First-principles data

At the HSE06 level, Ge₄HfO₁₀ in No. 58 shows a calculated VBM–CBM gap of 4.92 eV. According to r2SCAN+rVV10, SrPbSeS in P4/mmm has an average volume per atom of 28.2 Å3/atom. According to HSE06, Li₅P₃Ti in No. 44 has a ΔHf of -0.87 eV atom⁻¹. At the r2SCAN level, C₅TaZr₄ in No. 87 shows a G-modulus of 192 GPa and an E-modulus of 460 GPa. At the r2SCAN level, Ga₁₆Ir₇Lu₆ in No. 225 shows a ρ_calc of 11.97 g/cm3, a crystal binding energy relative to isolated atoms of 4.88 eV atom⁻¹ and a DOS at the Fermi level of 0.22 per eV per atom. At the r2SCAN+rVV10 level, Bi₂Zr in No. 58 shows a magnetization M of 0.00 μ_B/atom. At the r2SCAN level, CsS₁₂Se₄Zr₁₈ in No. 35 shows a ΔHf of -1.63 eV atom⁻¹. At the r2SCAN level, the (112̄) surface plane of La₂Mg₂O₁₂SbSr₂Ta in No. 4 shows an E_surf of 1.49 J/m^2. According to r2SCAN+rVV10, Al₂CdGa₂Sb₆Si in No. 122 has a ΔHf of -0.12 eV atom⁻¹. At the HSE06 level, Ca₂LiO₄Tl in No. 139 shows a calculated VBM–CBM gap of 0.64 eV. At the r2SCAN level, Br₉Cl₆H₂IMg₉O₂S₂₄W₁₂ in No. 143 shows a ρ_calc of 4.90 g/cm3, a decomposition energy (negative if stable) of 22 meV/atom and a crystal binding energy relative to isolated atoms of 4.60 eV atom⁻¹. When Sc2O3 (body-centred cubic, Ia-3) is measured, the density is 3.864 g/cm³. When Sc2O3 (cubic, Ia-3) is measured, the band gap is 6.0 eV. According to HSE06, scandium oxide in No. 33 has a calculated smallest direct band-gap energy Eg,dir of 6.06 eV, a ρ_calc of 3.73 g/cm3 and a decomposition energy (negative if stable) of 94 meV/atom.